First-principles data

| Formula | Symmetry | Case | Functional | Remark | Result |
|---|---|---|---|---|---|
| HfZrO4 | Pc | N on O's site next to Ta on Hf's site, polar orthorhombic phase, Hf and Zr in alternate (001) planes, charge -1, spin 1/2, on the O site with 2 Hf and 2 Zr at a mean 2.19 Å, about C1 symmetry, nucleus: O with 1 Hf at 2.01 Å, 1 Ta at 2.14 Å and 1 Zr at 2.15 Å, 2.14 Å from the atom with the most spin | DD-PBE0 on HSE06 geometries | - | isotropic ¹⁷O hyperfine coupling a -0.06 MHz; axial ¹⁷O hyperfine coupling b (A∥ = a + 2b) -3.09 MHz; quadrupole coupling eQVzz/h of ¹⁷O 2.13 MHz; net spin on the atom (in its Voronoi cell) 0.039 electrons |
| α-quartz GeO2 | - | Si_Ge-Y_Ge complex, charge 0, spin 1/2, about C1 symmetry, nucleus: O with 1 Ge at 1.80 Å and 1 Y at 2.48 Å, with the most spin | HSE | a lower, rearranged state exists | isotropic ¹⁷O hyperfine coupling a -44.8 MHz; axial ¹⁷O hyperfine coupling b (A∥ = a + 2b) -135 MHz; quadrupole coupling eQVzz/h of ¹⁷O -14.2 MHz; field-gradient asymmetry η 0.81; net spin on the atom (in its Voronoi cell) 0.926 electrons; net s spin on the atom (in its PAW sphere) 0.012 electrons |
| B1 MgO | - | B_Mg-B_Mg complex, charge +1, spin 1/2, about C2 symmetry, nucleus: O with 1 B at 1.49 Å and 5 Mg at 2.10 to 2.38 Å, 1.49 Å from the atom with the most spin, mean of 2 alike | r²SCAN on HSE06 geometries | this charge is never the stable one; in a test radical the isotropic part was over 25% off the all-electron value | isotropic ¹⁷O hyperfine coupling a -27.4 MHz; axial ¹⁷O hyperfine coupling b (A∥ = a + 2b) -9.83 MHz |
| rutile SnO2 | P42/mnm | Zn on Sn's site, charge +2, spin 2, about C2v symmetry, nucleus: O with 2 Sn at 2.16 Å and 1 Zn at 2.33 Å, with the most spin, mean of 2 alike | r²SCAN on HSE06 geometries | a lower, rearranged state exists; in a test radical the isotropic part was over 25% off the all-electron value | isotropic ¹⁷O hyperfine coupling a -25.2 MHz; axial ¹⁷O hyperfine coupling b (A∥ = a + 2b) -32.3 MHz |